Simulation summary

PET-OMat-S (machine-learned potential) run on ordered Hf0.5Ti0.5TaPtS6 in P1 (remark: doubtful: it includes the strain energy of another functional's geometry) finished: energy relative to the composition-weighted average of HfTaPtS6 and TiTaPtS6 in their Cm forms = -3.787 meV per atom